Simulation summary

GaZnGeN3 (P21, No. 4); r2SCAN meta-GGA; ΔHf: -0.41 eV/atom